First-principles data

Calculations on Fe2TcO5 (P-3c1, trigonal) with r²SCAN+U yield a density ρ of 5.74 g/cm³ and an E_compound − E_competing phases of 79 meV/atom.
Calculations on Mn5Al2Si3 (P4/nmm, tetragonal) with r²SCAN yield a formation energy from the elements of -0.28 eV/atom.
Calculations on Ca8La4Ni3Ti6N18 (I4/mmm) with PBEsol+DMFT at 600 K with a fixed double counting yield a smaller of the magnetic-ion shares of the valence and conduction band edge states in DMFT, taken as 0 when no gap exists or a wide band sets it of 0.00 %.
Calculations on LuNbO3 (Pnma, orthorhombic) with r²SCAN yield a calculated lowest direct bandgap of 1.67 eV.
Calculations on AsTeSe2 (P1, triclinic) with r²SCAN+rVV10 yield an average volume per atom of 32.7 Å³ per atom.
Calculations on BaSr5Zr6(BO3)12 (C2, monoclinic) with r²SCAN yield a formation energy from the elements of -3.17 eV/atom.
Calculations on ZrMnFe (P3m1, trigonal) with PBEsol+DMFT at 600 K with a fixed double counting yield a smaller of the magnetic-ion shares of the valence and conduction band edge states in DMFT, taken as 0 when no gap exists or a wide band sets it of 0.00 %.
With HSE06, we obtain for LiBa2Sr2AlMo2O12 (I41/amd) a calculated band gap Eg of 3.32 eV.
With r²SCAN, we obtain for Co5Ni3 (Pm-3m, cubic) a maximum local magnetic moment of 2.10 Bohr magnetons, a magnetic polarization J of 1.56 T, an unsigned degree of spin polarisation at EF of 74 % and an E(lowest non-FM order) − E(FM) of 21 meV per magnetic atom.
Calculations on U4Co4GaAl (P4/m, tetragonal) with PBEsol yield a formation energy from the elements of -0.20 eV/atom.
With r²SCAN+U, we obtain for SrYMnFeO6 (R3) a formation energy from the elements of -2.68 eV/atom.
Calculations on HfInGa2 (P4/mmm) with r²SCAN yield a formation energy from the elements of -0.28 eV/atom.